compound & space group & case & functional & remark & result \\
\hline
trigonal ordered GaP$_{0.25}$As$_{0.75}$ & No. 156 & neutral P$_{Ga}$ (site 7 of 8), 48-atom cell & PBEsol+D3(BJ) & - & total spin moment per cell 0.001 μ_B; largest local spin magnetic moment μ$_{spin}$ 0.000 μ_B \\
orthorhombic intermetallic LaCo$_2$Zn$_5$ & No. 71 & neutral Zn$_{i}$, 32-atom cell, from the pure elements & DFT-PBEsol & - & ΔE$_f$ 1.17 eV \\
CoSnF6 & R-3 & (10-10) surface, 4.5 Å film & HSE12 & - & CBM depth below vacuum 5.86 eV \\
orthorhombic ordered LiTa$_{0.5}$Nb$_{0.5}$O$_3$ & No. 25 & F$_{O}$ (next to 1 Nb), 1 in 18 & SevenNet-l3i5 (machine-learned potential) & - & substitutional energy -0.90 eV \\
trigonal hafnium zirconium nitride HfZrN(11$\bar{2}$0) surface & No. 156 & 14.5 Å film & hybrid DFT (HSE06) & - & calculated energy gap 0.00 eV \\
tetragonal intermetallic Ti$_8$Sn & No. 139 & - & hybrid DFT (HSE06) & - & electronic DOS in a window of about ±0.4 eV centered on the Fermi energy 0.782 states/eV per atom \\
tetragonal titanium nickel germanide TiNiGe$_2$(100) surface & No. 129 & 11.0 Å film & HISS & - & calculated energy gap 0.00 eV \\
Pd3Te2 & Cmcm & (100) surface, 3.9 Å film & DFT (r2SCAN) & - & mean nearest-neighbor separation 2.571 Å; distance between the top and bottom atomic planes of the slab 4.666 Å; minimum distance between any two atoms 2.547 Å \\
D03 Fe$_3$Ga & - & Sc$_{Ga}$, 25% Sc & DFT (LDA) & - & electronic DOS in a window of about ±0.4 eV centered on the Fermi energy 1.032 states/eV per atom; spin polarisation near the Fermi level -15.33 %; total spin moment per cell 22.84 μ_B; largest local spin magnetic moment μ$_{spin}$ 2.358 μ_B \\
SrAg6Sn2 & P4/mmm & Pd substituting for Ag (14-fold site), 1 in 24 & r2SCAN+SOC & - & electronic DOS in a window of about ±0.4 eV centered on the Fermi energy 0.291 states/eV per atom \\
monoclinic calcium zirconium oxide Ca$_2$Zr$_3$O$_8$(100) surface & No. 12 & 15.7 Å film & SG4 & doubtful: it includes the strain energy of another functional's geometry & γ$_{surf}$ 0.67 J/m^2 \\
HfTa3WC5 & I4mm & - & PET-OMat-S (machine-learned potential) & - & lowest zone-center optical phonon frequency (negative if imaginary) 74.60 1/cm \\
monoclinic Cu$_2$HgGeSe$_2$Te$_2$ & No. 5 & Tl$_{Hg}$, 1 in 4 & SOGGA & - & electronic DOS in a window of about ±0.4 eV centered on the Fermi energy 0.141 states/eV per atom \\
Cd2SnSi2O8 & C2/m & neutral O interstitial, 26-atom cell, from the pure elements & SevenNet-l3i5 (machine-learned potential) & - & ΔE$_f$ 1.30 eV \\
cubic sodium indium germanide NaInGe & No. 216 & Hg$_{Na}$, 1 in 8 & AM05 & - & electronic DOS in a window of about ±0.4 eV centered on the Fermi energy 0.192 states/eV per atom \\
CsLiPbSe2 & - & (001) film, about 10 Å thick (on the ordered crystal's own axes) & DFT-PBEsol & - & calculated energy gap 1.48 eV \\